Calculated properties

Na2Zn7Sn2As8 (P-4m2) by r²SCAN+rVV10 → bulk modulus 59 GPa
ScInN$_{2}$ (No. 141) by r2SCAN → magnetic moment 0.00 μB/atom
Ba$_{6}$Ge$_{14}$Si$_{9}$TeO$_{54}$ (No. 143) by r2SCAN → magnetic moment 0.00 μB/atom
WAs$_{6}$O$_{12}$ (No. 148) by r2SCAN → magnetic moment 0.00 μB/atom
mercury scandium hafnium sulfide (HgSc2HfS6) (No. 12) by r2SCAN → magnetic moment 0.00 μB/atom
LiNb$_{3}$O$_{8}$ (No. 14), (001) surface plane by r2SCAN → adsorption energy of H2O on a metal or metalloid ion -1.36 eV, adsorption energy of CO on a metal or metalloid ion -0.38 eV, adsorption energy of CO on a metal or metalloid ion less that of H2O 0.98 eV
GeSi$_{15}$ (No. 1), phosphorus substituting for silicon (PSi) by a hydrogen-like model (on r²SCAN's band mass) (remark: a hydrogen-like estimate) → dopant donor level below the conduction-band bottom 0.03 eV, defect's deepest level, from the nearer band edge 0.03 eV
PbCu$_{6}$MnW$_{8}$O$_{32}$ (No. 5) by r²SCAN+U → energy above competing phases 34 meV/atom
InGa$_{2}$Sb$_{3}$ (No. 9) by HSE06 → calculated least direct gap 0.65 eV, calculated band gap with spin-orbit coupling 0.40 eV
Hg$_{2}$TiTe$_{4}$ (No. 82), (100) surface plane by r²SCAN+rVV10 (remark: perhaps lowered by a distortion) → surface energy 0.25 J/m2
LuTiSi (No. 139) by PBEsol → magnetic moment 0.00 μB/atom
InAlSi2Te6 (I4/mcm) by r²SCAN+rVV10 → formation energy -0.20 eV/atom